{"compound": "WV₃Nb", "space_group": "C2/m, no. 12", "method": "r2SCAN", "closest V–V contact distance [Å]": 2.60, "d_NN(V–W) [Å]": 2.62, "d_NN(Nb–V) [Å]": 2.66}
{"compound": "GaPd₂Sc₂", "space_group": "Immm, no. 71", "method": "r2SCAN", "d_NN(Pd–Ga) [Å]": 2.58, "d_NN(Sc–Pd) [Å]": 2.72}
{"compound": "C₈H₁₂N₂O₃", "space_group": "P2₁, no. 4", "method": "r2SCAN+rVV10", "d_NN(H–N) [Å]": 1.01, "d_NN(C–H) [Å]": 1.09, "d_NN(C–O) [Å]": 1.25}
{"compound": "SnZnCo", "space_group": "Cmcm, no. 63", "method": "r2SCAN", "d_NN(Co–Zn) [Å]": 2.47, "d_NN(Co–Sn) [Å]": 2.66}
{"compound": "CeBaK₂S₄", "space_group": "Imma, no. 74", "method": "r2SCAN+rVV10", "d_NN(Ce–S) [Å]": 2.70, "d_NN(Ba–S) [Å]": 3.09, "d_NN(K–S) [Å]": 3.12}
{"compound": "AlPtPd₁₄", "space_group": "Amm2, no. 38", "method": "r2SCAN", "d_NN(Pd–Al) [Å]": 2.72, "closest Pd–Pd contact distance [Å]": 2.73, "d_NN(Pd–Pt) [Å]": 2.73}
{"compound": "Y₂La₃", "space_group": "R-3m, no. 166", "method": "r2SCAN", "d_NN(La–Y) [Å]": 3.68}
{"compound": "manganese(III) sulfide", "space_group": "P-31c, no. 163", "method": "r2SCAN", "d_NN(Mn–S) [Å]": 2.39}
{"compound": "Zn₂TlCsCl₆", "space_group": "C2/c, no. 15", "method": "r2SCAN+rVV10", "d_NN(Zn–Cl) [Å]": 2.21, "d_NN(Tl–Cl) [Å]": 3.10, "d_NN(Cs–Cl) [Å]": 3.51}
{"compound": "IrMg₂", "space_group": "Cmcm, no. 63", "method": "r2SCAN", "d_NN(Mg–Ir) [Å]": 2.67, "closest Mg–Mg contact distance [Å]": 2.75}
{"compound": "V5Cr4Rh", "space_group": "P4/mmm", "method": "r2SCAN", "d_NN(V–Cr) [Å]": 2.50, "d_NN(V–Rh) [Å]": 2.63}
{"compound": "VScRbCl₆", "space_group": "P-31c, no. 163", "method": "r2SCAN+U+rVV10", "d_NN(Sc–Cl) [Å]": 2.49, "d_NN(V–Cl) [Å]": 2.49, "d_NN(Rb–Cl) [Å]": 3.23}
{"compound": "RhCo₂Zr₃", "space_group": "Cmmm, no. 65", "method": "r2SCAN", "d_NN(Zr–Co) [Å]": 2.78, "d_NN(Zr–Rh) [Å]": 2.80}
{"compound": "Ni7Ge4", "space_group": "P-6m2", "method": "r2SCAN", "d_NN(Ni–Ge) [Å]": 2.27, "closest Ni–Ni contact distance [Å]": 2.40}
{"compound": "Ca3NiGa3Ge2", "space_group": "P-62m", "method": "r2SCAN", "d_NN(Ni–Ga) [Å]": 2.66, "d_NN(Ga–Ge) [Å]": 2.74, "d_NN(Ca–Ni) [Å]": 2.86}
{"compound": "Ta2NiPd6", "space_group": "Fmmm", "method": "r2SCAN", "d_NN(Ta–Pd) [Å]": 2.61, "d_NN(Ta–Ni) [Å]": 2.65}
{"compound": "PtY₈As₃Se₄", "space_group": "R-3m, no. 166", "method": "r2SCAN", "d_NN(Y–Pt) [Å]": 2.82, "d_NN(Y–As) [Å]": 2.85, "d_NN(Y–Se) [Å]": 2.94}
{"compound": "C₁₅H₁₄FeO₄", "space_group": "Cc, no. 9", "method": "r2SCAN+rVV10", "d_NN(H–C) [Å]": 1.08, "d_NN(C–O) [Å]": 1.21, "closest C–C contact distance [Å]": 1.42, "d_NN(Fe–C) [Å]": 2.01}
{"compound": "IrNiCaGe₂", "space_group": "I-4m2, no. 119", "method": "r2SCAN", "d_NN(Ir–Ge) [Å]": 2.41, "d_NN(Ni–Ge) [Å]": 2.41, "d_NN(Ca–Ge) [Å]": 3.15}
{"compound": "PdN₂Se", "space_group": "Cmcm, no. 63", "method": "r2SCAN+rVV10", "closest N–N contact distance [Å]": 1.09, "d_NN(Pd–Se) [Å]": 2.49}
{"compound": "AlMnCr₄", "space_group": "P4/mmm, no. 123", "method": "r2SCAN", "closest Cr–Cr contact distance [Å]": 2.55, "d_NN(Cr–Mn) [Å]": 2.62, "d_NN(Cr–Al) [Å]": 2.64}
{"compound": "BiCa₄NTe", "space_group": "Cmcm, no. 63", "method": "r2SCAN+rVV10", "d_NN(Ca–N) [Å]": 2.39, "d_NN(Ca–Bi) [Å]": 3.21, "d_NN(Ca–Te) [Å]": 3.26}
{"compound": "Rb3BiS3", "space_group": "P213", "method": "r2SCAN+rVV10", "d_NN(Bi–S) [Å]": 2.54, "d_NN(Rb–S) [Å]": 3.26}
{"compound": "NpNaK₂Br₈", "space_group": "P2/m, no. 10", "method": "r2SCAN+rVV10", "d_NN(Np–Br) [Å]": 2.75, "closest Br–Br contact distance [Å]": 2.85, "d_NN(Na–Br) [Å]": 2.94, "d_NN(K–Br) [Å]": 3.20}